Calculated properties

HSEsol gives corundum-type Cr2O3 (remark: in its own antiferromagnetic order) a magnetic moment per atom of 0.0 μB/atom.

RPBE predicts that calcite-type FeBO3 (remark: in its own antiferromagnetic order) has a magnetic moment per atom of 0.0 μB/atom.

optB88-vdW predicts that NaV2O4 [C2/c] has a magnetic moment per atom of 0.0 μB/atom.

BLYP gives Ba3Cr2O8 [R-3m] a magnetic moment per atom of 0.2 μB/atom.

RPBE predicts that brunogeierite (Fe2GeO4) has a magnetic moment per atom of 1.1 μB/atom.

revTPSS gives cubic CoSe2 [Pa-3] a magnetic moment per atom of 0.3 μB/atom.

revTPSS predicts that pyrite-type RhSe2 has a magnetic moment per atom of 0.0 μB/atom.

rev-vdW-DF2 gives GdVO4 [I41/amd] (remark: in its own antiferromagnetic order) a magnetic moment per atom of 0.0 μB/atom.

r²SCAN0 gives Li3NiCoMnO6 [C2] (remark: in its own antiferromagnetic order) a magnetic moment per atom of 0.0 μB/atom.

r²SCAN0 gives FeAl [Pm-3m] (remark: in its own antiferromagnetic order) a magnetic moment per atom of 0.0 μB/atom.

vdW-DF3-opt2 predicts that orthorhombic LuFeO3 (remark: in its own antiferromagnetic order) has a magnetic moment per atom of 0.0 μB/atom. In experiments on it, the saturation moment per atom is 0.0108 μB (orthoferrite, in a saturating field, weak ferromagnetic moment of canted antiferromagnet).

BEEF-vdW gives paramelaconite (Cu4O3) (remark: in its own antiferromagnetic order) a magnetic moment per atom of 0.0 μB/atom.

B3LYP gives Sr2CuO2Cl2 [I4/mmm] (remark: in its own antiferromagnetic order) a magnetic moment per atom of 0.0 μB/atom.

HSE06+D3 gives TiCoSn [F-43m] (remark: in its own antiferromagnetic order) a magnetic moment per atom of 0.0 μB/atom. As measured, it has a saturation moment per atom of 0.119 μB (C1_b half-Heusler).

B3LYP gives Sc2Co [I4/mcm] (remark: in its own antiferromagnetic order) a magnetic moment per atom of 0.0 μB/atom.

r²SCAN+D4 predicts that MgCr2O4 [Cmcm] (remark: in its own antiferromagnetic order) has a magnetic moment per atom of 0.0 μB/atom.

LAK predicts that full-Heusler Ru2MnSi (remark: in its own antiferromagnetic order) has a magnetic moment per atom of 0.0 μB/atom.

r²SCAN0 predicts that V5Ge3 [I4/mcm] (remark: in its own antiferromagnetic order) has a magnetic moment per atom of 0.0 μB/atom.

rVV10 predicts that tolbachite (CuCl2) (remark: in its own antiferromagnetic order) has a magnetic moment per atom of 0.0 μB/atom.

r²SCANh gives NiCO3 [R-3c] (remark: in its own antiferromagnetic order) a magnetic moment per atom of 0.0 μB/atom.

rVV10 gives Ni2TiAl [Fm-3m] a magnetic moment per atom of 0.0 μB/atom.

vdW-DF2 predicts that TiOBr [Pmmn] (remark: in its own antiferromagnetic order) has a magnetic moment per atom of 0.0 μB/atom.

HSE predicts that perovskite NaMnF3 (remark: in its own antiferromagnetic order) has a magnetic moment per atom of 0.0 μB/atom.

r²SCAN+D4 predicts that Ni [Fm-3m] has a magnetic moment per atom of 0.7 μB/atom. When it is measured, the saturation moment per atom is 0.605 μB (absolute saturation).

PBE0 predicts that CrSi [P213] has a magnetic moment per atom of 0.3 μB/atom.

BEEF-vdW gives schafarzikite (FeSb2O4) (remark: in its own antiferromagnetic order) a magnetic moment per atom of 0.0 μB/atom.

HSEsol predicts that 1T-VSe2 (remark: in its own antiferromagnetic order) has a magnetic moment per atom of 0.0 μB/atom.

rVV10 predicts that La4Cu6MnS10 [P-1] has a magnetic moment per atom of 0.2 μB/atom.

BEEF-vdW predicts that VCl3 [R-3] has a magnetic moment per atom of 0.5 μB/atom.

r²SCAN+D3 predicts that La3Ni [Pnma] has a magnetic moment per atom of 0.0 μB/atom.

rVV10 gives GdN [Fm-3m] a magnetic moment per atom of 3.5 μB/atom. Measurements on it find a saturation moment per atom of 3.3 μB (0 K).

vdW-DF2 predicts that GdAg2 [I4/mmm] (remark: in its own antiferromagnetic order) has a magnetic moment per atom of 0.0 μB/atom.